- first transition state in the aqueous cleavage of the Si-Si bond of SiH3-SiH3 (a cluster model of silicon) by HF, 4 further explicit waters, etchant at 1 mol/L, associative path; at this point: Si-F forms and 2 H transfers: B3LYP-D4/C-PCM internuclear distance of the scissile Si–Si bond to the leaving group 2.341 angstrom, magnitude of the imaginary wavenumber 111 cm⁻¹, forming Si–F bond distance 2.256 angstrom, angle between the forming bond and the leaving-group bond 86 degrees
- third transition state (TS3) in the aqueous cleavage of the Si-Si bond of SiH(SiH3)2-SiH3, a cluster model of silicon, by OH⁻, 6 further explicit waters, etchant at 1 mol/L, associative path; at this point: H transfer: B3LYP-D4/C-PCM internuclear distance of the scissile Si–Si bond to the leaving group 4.094 angstrom, magnitude of the imaginary wavenumber 899 cm⁻¹